DFT results

DD-PBE0 on HSE06 geometries run on baddeleyite-type HfO2, indium replacing hafnium (InHf), charge +1, spin 1, about C1 symmetry, nucleus: Hf with 7 O at 2.07 to 2.19 Å, 3.7 Å from the atom with the most spin (remark: a lower, rearranged state exists) finished: N↑ − N↓ in the atom's Voronoi cell = -0.017 electrons
r2SCAN+rVV10 run on a 5-layer stack of BN in Ab Ba Ac Ba Ab stacking, sites lettered from the bottom, anions in capitals (remark: not checked against measurements) finished: interlayer binding energy per interface = 21.45 meV/Å^2, electrostatic potential of the top vacuum region relative to the bottom one = 0.0 mV, vertical 2D polarization (up is positive) = 0.000 pC/m
LAK on r2SCAN geometries run on amorphous In-Ga-Zn oxide (In:Ga:Zn = 3:1:2), O atom (bonded to 2 In and 1 Ga; 3.13 Å from the defect) at an O vacancy holding one H (charge +1; as H on metal; the missing O was bonded to 2 In and 2 Zn; nearest metals Zn at 1.8 Å, In at 2.1 Å, In at 2.5 Å, Zn at 2.6 Å and In at 3.1 Å) (remark: such values missed their lab check; a learned potential made the glass) finished: NQCC C_Q for ¹⁷O = 5.00 MHz
RPBE ΔSCF on r2SCAN+rVV10 geometries run on clean Co(0001), S atom (bonded to H and C, and to 2 Co of the surface) of intact adsorbed MeSH, coverage 1.19 per nm² (remark: not checked against measurements; at best metastable, as a reacted form is lower) finished: core-level S 2p3/2 binding-energy shift (relative to S bonded to H and C in gaseous MeSH, after adding the adsorbate-free surface's work function) = -0.75 eV
rev-vdW-DF2 run on Rh_1 on monolayer MoS2 (remark: the same calculation in r2SCAN+rVV10 missed its lab check on barriers) finished: lowest hopping diffusion barrier = 0.788 eV
r2SCAN + a Boltzmann size-effect model run on ScGe [Cmcm], (101) top surface, current in that plane and perpendicular to [10-1], single crystal with fully diffuse surfaces (remark: not checked against measurements; its bulk resistivity comes from a calculation that missed its lab check) finished: resistivity at 295 K for a film thickness of 5 nm = 74.6 uOhm cm, resistivity at 295 K for a film thickness of 10 nm = 52.9 uOhm cm, resistivity at 295 K for a film thickness of 20 nm = 42.3 uOhm cm
rev-vdW-DF2//r2SCAN+rVV10 run on Ru(EtCp)2 adsorbed on hydroxylated rutile SnO2(110), with 4.7 terminal OH and 4.7 bridging OH per nm², coverage 0.78 per nm², intact (remark: not checked against measurements; the gap nearly closes, so it's sensitive to the cell and method; depends on the slab's thickness) finished: adsorption energy E_ads (negative = exothermic) = -0.75 eV
r2SCAN+rVV10 run on La,Si-codoped t-ZrO2 (P42/nmc) with 6.25% La and 3.12% Si on the cation sublattice and 1.56% of O sites vacant for charge compensation, stress-free, one quasi-random Zr29La2SiO63 cell (remark: this method missed its lab check) finished: energy relative to the polar orthorhombic Pca2_1 phase = -41.4 meV per formula unit
optB88-vdW//r2SCAN+rVV10 run on a-Al2O3 with a surface OH coverage of 7.2 per nm², reaction O-[C4H12NSi]* + AlMe2(OiPr) → O-AlMe(OiPr)* + [C4H12NSi]Me (AlMe2(OiPr) = isopropoxodimethylaluminium) at a full inhibitor layer of bis(dimethylamino)dimethylsilane (bound by SiMe2(NMe2)2 + H* → SiC4H12N* + C2H7N; 1.8 per nm²), 1.11 nm² cell (remark: not checked against measurements; one patch of a glass that a learned potential made; the slab has a lower form) finished: TS energy relative to separated reactants = 0.69 eV, transition-state energy relative to the adsorbed state = 2.67 eV, reaction energy with the products still adsorbed, referenced to the separated reactants = -1.30 eV, reaction energy between isolated reactants and isolated products = 0.17 eV
harmonic transition-state theory on r2SCAN+rVV10//rev-vdW-DF2 run on conversion of adsorbed H2O and adsorbed chlorine into adsorbed HCl and adsorbed OH on Ru(0001) (remark: the same calculation in rev-vdW-DF2 missed its lab check on barriers; only an estimate, as no saddle converged) finished: log10 of the forward rate constant in s⁻¹ at 200 °C, per site at unit coverages = -2.1, log10 of the forward rate constant in s⁻¹ at 300 °C, per site at unit coverages = 0.6, log10 of the forward rate constant in s⁻¹ at 400 °C, per site at unit coverages = 2.5, log₁₀(k_−1/s⁻¹), reverse step, per site with θ = 1 for each reacting adsorbate, T = 300 °C = 13.0
ωB97M-V//ωB97X-D3(BJ) run on gas-phase ion-pair formation e⁻ + RhMeCl → RhCl⁻ + CH3⁺ + e⁻ (remark: not checked against measurements; spin-contaminated) finished: 0 K thermochemical threshold energy = 10.28 eV
B2GP-PLYP-D3(BJ)//ωB97X-D3(BJ) run on gas-phase ion-pair formation e⁻ + BMe → B⁺ + CH3⁻ + e⁻ (remark: not checked against measurements) finished: 0 K thermochemical threshold energy = 12.35 eV
rev-vdW-DF2 run on one Zn atom on free-standing monolayer 1H-NbS2 with one S vacancy in the upper face, where it lands from above finished: q_Bader(Zn) = 0.23 e, Zn magnetic moment (Hirshfeld) = 0.00 μB, total spin moment M_tot = 0 μB, minimum Zn–Nb separation = 2.88 angstrom
PBEsol ΔSCF on r2SCAN+rVV10 geometries run on clean Ir(111), Cl atom (bonded to Ti) of intact adsorbed TiCl4, coverage 0.98 per nm² (remark: not checked against measurements) finished: Cl 2p3/2 binding energy plus the adsorbate-free surface's work function minus the 2p3/2 binding energy of Cl bonded to Ti in gaseous TiCl4 = -2.57 eV
r2SCAN+rVV10 run on bare bixbyite-type In2O3(111), reaction In* + Hhfac(g) → In(hfac)* + H* (on O) at a top In atom (originally bonded to 5 O), 1.78 nm² cell (remark: not checked against measurements; a state may be metastable) finished: ΔE_rxn for the ligand-uptake step = -2.47 eV
LAK on r2SCAN geometries run on amorphous In-Ga oxide (In:Ga = 1:5), Ga atom (bonded to 4 O; 3.94 Å from the defect) at an O vacancy (charge 0; the missing O was bonded to 1 In and 3 Ga; nearest metals Ga at 1.3 Å, In at 2.2 Å, Ga at 2.4 Å, Ga at 3.0 Å and In at 3.5 Å) (remark: such values missed their lab check; a learned potential made the glass) finished: ⁷¹Ga quadrupole coupling constant (C_Q) = 23.1 MHz